## NbB2 on α-Ga2O3(0001)
r²SCAN with HSE06 band edges results
remark: this method failed its lab check
ΦBn: 0.42 eV
ΦBp: 4.20 eV

## cubic SrTiO3(110) on cubic InSb(110)
r²SCAN+rVV10 results
interfacial work of separation: 0.35 J/m^2
minimum interfacial distance: 2.01 Å
interfacial dipole shift: 0.48 eV

## trigonal Ta2C(0001) on X1-La2SiO5(010)
r²SCAN+rVV10 results
minimum interfacial distance: 2.09 Å
interfacial dipole shift: 2.39 eV

## P21/c LaTaO4(001) on Pnnm OsAs2(010)
r²SCAN+rVV10 results
interfacial work of separation: 0.56 J/m^2
minimum interfacial distance: 1.79 Å
interfacial dipole shift: -1.81 eV